r²SCAN+rVV10 gives KHTe<sub>2</sub>O<sub>6</sub>F<sub>2</sub> (P1) a density of 4.37 g/cm³, an energy above competing phases of 7 meV/atom and a cohesive energy of 3.76 eV/atom.

r²SCAN+rVV10 gives tetragonal perovskite TiSnO<sub>3</sub> a density of 5.52 g/cm³, an energy above competing phases of 90 meV/atom and a cohesive energy of 5.91 eV/atom.